Simulation summary

## tetragonal Hf5Ru4Ni (P4/mmm, No. 123), (110) slab, 6.8 Å thick film
HSE06 results
E_vac − E_F: 4.31 eV

## tetragonal RuCuAl3 (I4mm, No. 107), (110) slab, 8.8 Å thick film
MVS results
E_vac − E_F: 4.46 eV

## monoclinic La4Bi2AsN2 (C2/m, No. 12), (010) slab, 6.2 Å thick film
PBEsol results
E_vac − E_F: 2.79 eV

## rhombohedral Ru (R-3m, No. 166), (11-20) slab, 4.0 Å thick film
HSE06 results
E_vac − E_F: 4.21 eV
expt.: Ru (hexagonal close packed, P63/mmc): work function = 4.71 eV

## tetragonal YSc2Al (P4mm, No. 99), (110) slab, 7.0 Å thick film
BEEF-vdW results
E_vac − E_F: 3.41 eV

## Pt6Ge3Si (Amm2), (010) surface, 5.2 Å film
r2SCAN+SOC results
E_vac − E_F: 5.15 eV

## tetragonal CaPd2PAs (I4mm, No. 107), (100) slab, 6.3 Å thick film
r2SCAN+D3(BJ) results
E_vac − E_F: 4.00 eV

## Au5Zn4Al (P4/mmm), (110) surface, 4.5 Å film
HSE06 results
E_vac − E_F: 4.62 eV

## monoclinic La6PtSe5 (C2/m, No. 12), (010) slab, 19.1 Å thick film
PBEsol results
E_vac − E_F: 2.69 eV

## hexagonal MgIn2P2 (P6_3/mmc, No. 194), (10-10) slab, 10.2 Å thick film
r2SCAN+D4 results
E_vac − E_F: 5.00 eV

## RuNi4Al5 (P4/m), (110) surface, 13.6 Å film
r²SCAN results
E_vac − E_F: 4.05 eV

## tetragonal MgTiTa (P4/nmm, No. 129), (110) slab, 6.9 Å thick film
PBEsol results
E_vac − E_F: 4.20 eV

## La4AuAg2Ga (R-3m), (11-20) surface, 7.9 Å film
MVS results
E_vac − E_F: 3.08 eV

## L12 TiCo3 (Pm-3m, No. 221), (311) slab, 4.3 Å thick film
r²SCAN results
remark: doubtful
E_vac − E_F: 4.23 eV

## cubic HfB12 (Fm-3m, No. 225), (001) slab, 7.3 Å thick film
r²SCAN results
remark: doubtful
E_vac − E_F: 5.51 eV

## tetragonal AgIn8 (I4/mmm, No. 139), (100) slab, 4.9 Å thick film
r²SCAN results
E_vac − E_F: 4.29 eV

## BaCaNi4Ge2 (P-6m2), (11-20) surface, 10.2 Å film
PBEsol results
E_vac − E_F: 3.41 eV

## tetragonal NbAu2 (I4/mmm, No. 139), (001) slab, 6.0 Å thick film
PBEsol results
E_vac − E_F: 4.56 eV

## cubic ordered Mg0.5Zn0.5La (Fm-3m, No. 225), (110) slab, 10.7 Å thick film
r2SCAN+D3(BJ)-ATM results
E_vac − E_F: 2.95 eV

## BaMgZn2Ga2 (P-3m1), (11-20) surface, 6.6 Å film
HSE06 results
E_vac − E_F: 3.38 eV

## rhombohedral Sc2GeSe (R-3m, No. 166), (10-10) slab, 6.6 Å thick film
PBEsol results
E_vac − E_F: 3.80 eV

## tetragonal Mg8Bi (I4/mmm, No. 139), (100) slab, 19.4 Å thick film
WC results
E_vac − E_F: 2.89 eV

## monoclinic Hf2PtGa2 (C2/m, No. 12), (100) slab, 9.0 Å thick film
optB88-vdW results
E_vac − E_F: 4.11 eV

## monoclinic Pt5In (C2/m, No. 12), (100) slab, 9.2 Å thick film
HSEsol results
E_vac − E_F: 5.47 eV